First-principles data

Crystal & Case & Method & Remark & Result \\
\hline
amorphous In-Zn-O with In:Zn = 1:3 & O atom (bonded to 4 Zn; 3.03 Å from the defect) at interstitial H (charge -1; as a hydroxyl; nearest metals Zn at 2.4 Å, In at 2.5 Å, Zn at 2.6 Å, In at 2.6 Å and Zn at 2.8 Å) & LAK on r²SCAN geometries & such values missed their lab check; a learned potential made the glass; metals trap two of the electrons, and in HSE06 such forms are almost never as stable as charge +1; includes a lasting rearrangement of the glass & ¹⁷O C_Q 2.00 MHz \\
amorphous phase of In-Ga-Zn-O with 2:1:1 cation stoichiometry & O atom (bonded to 2 In and 2 Zn; 2.88 Å from the defect) at an O vacancy (charge +2; the missing O was bonded to 2 In and 1 Zn; nearest metals In at 2.2 Å, Zn at 2.4 Å, In at 2.4 Å, In at 3.1 Å and Zn at 3.2 Å) & LAK on r²SCAN geometries & such values missed their lab check; a learned potential made the glass & ¹⁷O C_Q -2.34 MHz \\
a-InGaZnO4 (low density, 5.53 g/cc) & O atom (bonded to 2 Ga and 1 Zn; 1.85 Å from the defect) at interstitial H (charge +1; as a hydroxyl; nearest metals In at 2.5 Å, Zn at 2.6 Å, In at 2.6 Å, Zn at 2.7 Å and Ga at 2.9 Å) & HSE06 on r²SCAN geometries & such values missed their lab check; a learned potential made the glass; includes a lasting rearrangement of the glass & ¹⁷O C_Q 4.90 MHz \\
amorphous phase of In-Ga-Zn-O with 10:1:1 cation stoichiometry & O atom (bonded to 4 In at 2.08 to 2.27 Å), quenched sample no. 1, free of defects & r²SCAN with semicore states & such values missed their lab check; a learned potential made the glass & ¹⁷O C_Q 2.02 MHz \\
amorphous phase of In-Ga-Zn-O with 3:1:1 cation stoichiometry & O atom (bonded to 1 In, 1 Ga and 2 Zn at 1.95 to 2.13 Å), quenched sample no. 2, free of defects & LAK on r²SCAN geometries & such values missed their lab check; a learned potential made the glass & ¹⁷O C_Q 2.96 MHz \\
amorphous phase of In-Ga-Zn-O with 4:1:1 cation stoichiometry & O atom (bonded to 2 In and 1 Ga; 3.98 Å from the defect) at an O vacancy holding one H (charge -1; as H on metal; the missing O was bonded to 2 In and 1 Ga; nearest metals In at 1.7 Å, In at 1.8 Å, In at 2.1 Å, In at 3.0 Å and In at 3.6 Å) & HSE06 on r²SCAN geometries & such values missed their lab check; a learned potential made the glass; it may ionize in a larger cell; metals trap two of the electrons, and in HSE06 such forms are almost never as stable as charge +1 & ¹⁷O C_Q 5.20 MHz \\
amorphous phase of In-Ga-Zn-O with 2:1:2 cation stoichiometry & O atom (bonded to 2 Ga and 2 Zn at 1.88 to 2.12 Å), quenched sample no. 2, free of defects & LAK on r²SCAN geometries & such values missed their lab check; a learned potential made the glass & ¹⁷O C_Q -2.92 MHz \\
amorphous In2O3 & O atom (bonded to 3 In; 2.42 Å from the defect) at interstitial H (charge -1; as H on metal; nearest metals In at 1.9 Å, In at 1.9 Å, In at 2.6 Å, In at 2.6 Å and In at 3.8 Å) & HSE06 on r²SCAN geometries & such values missed their lab check; a learned potential made the glass; usually not the lowest form at this charge & ¹⁷O C_Q 4.65 MHz \\
amorphous phase of In-Ga-Zn-O with 3:2:1 cation stoichiometry & O atom (bonded to 1 In and 2 Ga at 1.83 to 2.12 Å), quenched sample no. 1, free of defects & HSE06 on r²SCAN geometries & such values missed their lab check; a learned potential made the glass & ¹⁷O C_Q 3.56 MHz \\
amorphous phase of In-Ga-Zn-O with 2:2:1 cation stoichiometry & O atom (bonded to 1 In, 1 Ga and 2 Zn at 1.91 to 2.34 Å), quenched sample no. 5, free of defects & HSE06 on r²SCAN geometries & such values missed their lab check; a learned potential made the glass & ¹⁷O C_Q -1.99 MHz \\
amorphous In-Ga-Zn oxide (In:Ga:Zn = 3:1:2) & O atom (bonded to 1 In, 1 Ga and 2 Zn at 1.90 to 2.32 Å), defect-free, quenched sample 3 & DFT (r2SCAN) & such values missed their lab check; a learned potential made the glass & ¹⁷O C_Q -2.25 MHz; quadrupolar asymmetry 0.45 \\
amorphous phase of In-Ga-Zn-O with 5:1:3 cation stoichiometry & O atom (bonded to 2 In and 1 Ga; 2.92 Å from the defect) at an O vacancy holding two H (charge 0; as two H on metals; the missing O was bonded to 3 In and 1 Zn; nearest metals In at 1.9 Å, In at 2.5 Å, In at 2.5 Å, Zn at 2.6 Å and In at 3.6 Å) & LAK on r²SCAN geometries & such values missed their lab check; a learned potential made the glass & ¹⁷O C_Q 4.23 MHz \\
amorphous phase of In-Ga-Zn-O with 1:1:2 cation stoichiometry & O atom (bonded to 2 In, 1 Ga and 1 Zn; 3.64 Å from the defect) at interstitial H (charge -1; as H on metal; nearest metals Zn at 1.8 Å, In at 1.9 Å, Zn at 2.9 Å, Ga at 3.0 Å and Zn at 3.2 Å) & LAK on r²SCAN geometries & such values missed their lab check; a learned potential made the glass; usually not the lowest form at this charge & ¹⁷O C_Q 2.53 MHz \\
amorphous In-Zn-O with In:Zn = 2:1 & O atom (bonded to 3 In and 1 Zn; 3.26 Å from the defect) at an O vacancy holding one H (charge +1; as H on metal; the missing O was bonded to 3 In; nearest metals In at 2.0 Å, In at 2.1 Å, In at 2.8 Å, In at 3.3 Å and In at 3.7 Å) & LAK on r²SCAN geometries & such values missed their lab check; a learned potential made the glass; the sign means little, as η is near 1 & ¹⁷O C_Q 2.79 MHz \\
amorphous In-Ga-O with In:Ga = 1:1 & O atom (bonded to 3 Ga; 2.98 Å from the defect) at an O vacancy (charge +2; the missing O was bonded to 1 In and 2 Ga; nearest metals Ga at 2.3 Å, Ga at 2.3 Å, Ga at 2.6 Å, Ga at 2.8 Å and In at 3.1 Å) & DFT (r2SCAN) & such values missed their lab check; a learned potential made the glass & ¹⁷O C_Q 6.25 MHz; quadrupolar asymmetry 0.51 \\
a-Ga2O3 & O atom (bonded to 3 Ga; 2.82 Å from the defect) at an O vacancy holding one H (charge -1; as H on metal; the missing O was bonded to 4 Ga; nearest metals Ga at 1.2 Å, Ga at 1.5 Å, Ga at 3.2 Å, Ga at 3.4 Å and Ga at 3.4 Å) & HSE06 on r²SCAN geometries & such values missed their lab check; a learned potential made the glass; metals trap two of the electrons, and in HSE06 such forms are almost never as stable as charge +1 & ¹⁷O C_Q 5.89 MHz \\
amorphous phase of In-Ga-Zn-O with 1:3:2 cation stoichiometry & O atom (bonded to 2 Ga and 1 Zn; 3.61 Å from the defect) at an O vacancy (charge +2; the missing O was bonded to 1 In, 1 Ga and 1 Zn; nearest metals Zn at 1.7 Å, Ga at 2.0 Å, In at 2.3 Å, Ga at 2.6 Å and Ga at 2.8 Å) & HSE06 on r²SCAN geometries & such values missed their lab check; a learned potential made the glass & ¹⁷O C_Q 4.38 MHz \\
amorphous Ga-Zn oxide (Ga:Zn = 2:1) & O atom (bonded to 2 Ga and 1 Zn; 2.43 Å from the defect) at an O vacancy (charge +2; the missing O was bonded to 3 Ga; nearest metals Ga at 2.0 Å, Ga at 2.2 Å, Ga at 2.4 Å, Zn at 3.1 Å and Ga at 3.1 Å) & LAK on r²SCAN geometries & such values missed their lab check; a learned potential made the glass; the sign means little, as η is near 1 & ¹⁷O C_Q -5.46 MHz \\
amorphous In-Zn-O with In:Zn = 5:1 & O atom (of a hydroxyl; neighbours Zn at 2.04 Å (which has 4 O), In at 2.20 Å (6 O), Zn at 2.25 Å (4 O); H at 0.965 Å; 0.97 Å from the defect) at interstitial H (charge +1; as a hydroxyl; nearest metals Zn at 2.6 Å, In at 2.7 Å, Zn at 2.8 Å, In at 2.9 Å and In at 3.2 Å) & HSE06 on r²SCAN geometries & such values missed their lab check; a learned potential made the glass & ¹⁷O C_Q -6.60 MHz; quadrupolar asymmetry 0.54 \\
amorphous In-Ga-O with In:Ga = 1:2 & O atom (bonded to 1 In and 2 Ga; 2.15 Å from the defect) at an O vacancy (charge +2; the missing O was bonded to 2 In and 2 Ga; nearest metals In at 2.1 Å, Ga at 2.4 Å, Ga at 2.5 Å, In at 2.5 Å and Ga at 3.6 Å) & HSE06 on r²SCAN geometries & such values missed their lab check; a learned potential made the glass & ¹⁷O C_Q 6.41 MHz \\
amorphous phase of In-Ga-Zn-O with 1:1:4 cation stoichiometry & O atom (bonded to 2 In and 1 Ga; 3.14 Å from the defect) at an O vacancy (charge +2; the missing O was bonded to 1 In, 1 Ga and 1 Zn; nearest metals Ga at 1.9 Å, In at 2.1 Å, Zn at 2.3 Å, Zn at 3.2 Å and Zn at 3.3 Å) & LAK on r²SCAN geometries & such values missed their lab check; a learned potential made the glass; includes a lasting rearrangement of the glass & ¹⁷O C_Q 4.69 MHz \\
amorphous phase of In-Ga-Zn-O with 4:2:3 cation stoichiometry & O atom (bonded to 2 In and 1 Zn at 1.89 to 2.05 Å) (the lower in coupling of 2 such), quenched sample no. 3, free of defects & HSE06 on r²SCAN geometries & such values missed their lab check; a learned potential made the glass & ¹⁷O C_Q -5.61 MHz \\